Calculated properties

ordered In0.6Al0.4P (space group C2), (100) surface plane, 4.5 Å film / MS0 / EA 4.48 eV
ZnScLa2 (space group P4mm) / r²SCAN / mean density of states in a window of roughly ±0.4 eV centred on EF 1.187 states/eV per atom
beryllium hydride (BeH2) (space group I-42d), (110) surface plane, 5.6 Å film / HSE / surface energy 0.92 J m⁻²
Co7Ge3Si (space group P3m1), substitutional Fe impurity at the Co site (Fe_Co) (next to 6 Co, 2 Ge and 3 Si), 1 in 21 / PBEsol+DMFT / maximum long-time d-shell magnetic moment in the paramagnetic phase 0.915 Bohr magnetons / maximum equal-time d-shell moment 1.921 Bohr magnetons
ordered Cs0.5Na0.5C (space group Pbcm), neutral H at an interstitial site (H_i), 32-atom cell, from the pure elements / r²SCAN / formation enthalpy 1.62 eV
Na2CdSnS4 (space group I-4), (100) surface, 6.4 Å film / HSE / EA 3.54 eV
NiCrGe (space group Cmcm), neutral Ge antisite on the Cr site (Ge_Cr), 24-atom cell / r²SCAN / mean density of states in a window of roughly ±0.4 eV centred on EF 0.449 states/eV per atom / spin polarisation near the Fermi level -2.10 % / total spin magnetic moment of the cell 2.245 Bohr magnetons / largest local magnetic moment (spin contribution) 3.026 Bohr magnetons
6H-BaRuO3 (space group P63/mmc) / r²SCAN / formation energy per atom -2.01 eV/atom
Nb4Sr5O15 (space group P-3m1) / GGA-PBEsol / me* 0.77 m0
TiTl2LiCl6 (space group R-3) / HSE / largest local magnetic moment (spin contribution) 0.892 Bohr magnetons
AlZn2Mg2, (100) thin film, about 13 Å thick (on the ordered crystal's own axes), with In for the outermost Mg / HISS / calculated band gap 0.00 eV
Al3Ag5 (space group P-4m2), neutral B at an interstitial site (B_i), 32-atom cell, Ag-rich / HSE (remark: doubtful: it includes the strain energy of another functional's geometry) / formation enthalpy 2.84 eV
Cd2MgSTe2 (space group P3m1), (11-20) surface plane, 4.4 Å film / r²SCAN / surface energy 0.26 J m⁻²
InAu, (001) thin film, about 13 Å thick, with Sn for the outermost In / HISS+SOC (remark: doubtful) / mean density of states in a window of roughly ±0.2 eV centred on EF 0.335 states/eV per atom
NbS (space group P3m1), Li substituting for Nb, 1 in 18 / r²SCAN / mean density of states in a window of roughly ±0.4 eV centred on EF 0.541 states/eV per atom
Ir2TiCaGe (space group I-4m2), (100) surface plane, 6.0 Å film / HSE12s (remark: doubtful: it includes the strain energy of another functional's geometry) / surface energy 1.44 J m⁻²
AlNb6Si2C3 (space group Cmcm) / vdW-DF-C09 (remark: doubtful: it includes the strain energy of another functional's geometry) / excess enthalpy over a mechanical mixture of P63/mmc Nb2AlC and P63/mmc Nb2SiC 11.62 meV/atom
InTi2N MAX phase, substitutional Pt impurity at the Ti site (Pt_Ti), 1 in 16 / r2SCAN+rVV10 / energy of substitution 2.55 eV
BiPd9Hf2 (space group P4/mmm), neutral Pd vacancy defect (Vac_Pd) (site 3 of 4), 24-atom cell / HSE / mean density of states in a window of roughly ±0.4 eV centred on EF 0.307 states/eV per atom
Al2CuNi3Hf2 (space group P3m1) / LDA / mean density of states in a window of roughly ±0.4 eV centred on EF 0.537 states/eV per atom
Ru2ZrSi2 (space group I4/mmm) / r²SCAN / average volume per atom 15.5 Å3/atom
Zn2HfO4 (space group Pbam), (010) surface, 9.6 Å film / GGA-PBEsol / surface energy 0.45 J m⁻²
RhIr2 (space group P-3m1), (0001) surface plane, 13.2 Å film / PBEsol+DMFT / maximum long-time d-shell magnetic moment in the paramagnetic phase 0.107 Bohr magnetons / maximum equal-time d-shell moment 1.286 Bohr magnetons / mass enhancement m*/m 1.062
α-yttrium dicarbide, substitutional Na impurity at the Y site (Na_Y), 1 in 8 / HSE / mean density of states in a window of roughly ±0.4 eV centred on EF 0.205 states/eV per atom